mBEEF predicts that orthorhombic CsTlSnCl₅Br [#44] has a calculated band gap of 2.90 eV.
HSE06+D3 predicts that hexagonal GaAlSe₂ [#187] (constrained to the GaAlTe₂ lattice) has a calculated direct band gap of 0.994 eV.
r2SCAN+D3(BJ) predicts that orthorhombic Hg₄Br₃Cl₃I₂ [#42] has a mean interatomic distance between chlorine and its 2 nearest neighbouring atoms of 2.560 Å.
HSE12s gives orthorhombic TiAl (titanium aluminide) [#62] a cell volume per atom of 15.9 A^3/atom.